Q: What does DFT (r2SCAN) give for Ag2ScVS4 (space group C2/m)?
A: The ρ_calc is 4.29 g/cm³, the energy relative to competing phases is 31 meV/atom and the cohesive energy (E_coh) is 4.37 eV atom⁻¹.

Q: What does DFT (r2SCAN) give for Fr2SnAs2 (space group Ibam)?
A: The ρ_calc is 5.63 g/cm³ and the energy relative to competing phases is -66 meV/atom.

Task: estimate the r2SCAN+rVV10 result for CsLuCl4 (space group P2/c).
Answer: ρ_calc 3.62 g/cm³, energy relative to competing phases 67 meV/atom and cohesive energy (E_coh) 4.31 eV atom⁻¹

Q: What does r2SCAN+rVV10 give for ScInTe2 (space group R-3m)?
A: The ρ_calc is 5.72 g/cm³, the energy relative to competing phases is 21 meV/atom, the cohesive energy (E_coh) is 3.96 eV atom⁻¹ and the density of states at the Fermi energy is 0.13 per eV per atom.